Simulation summary

Calculations on hexagonal NbVNi$_{6}$ [P$\bar{6}$m2, No. 187] with DFT-HSE06 yield a V/N of 11.4 A^3/atom.
Calculations on tetragonal Cr$_{2}$Rh$_{3}$Zn [P4/mmm, No. 123] with DFT-PBEsol yield a D(E) averaged from about 0.2 eV below to about 0.2 eV above E$_{F}$ of 1.072 states/eV per atom, a spin polarization P close to the Fermi level of 81.24 %, a G$_{H}$ of 53.66 GPa, a Hill-averaged Young's modulus of 148.9 GPa, a single-crystal elastic constant C11 of 236.0 GPa and a single-crystal elastic constant C12 of 222.4 GPa.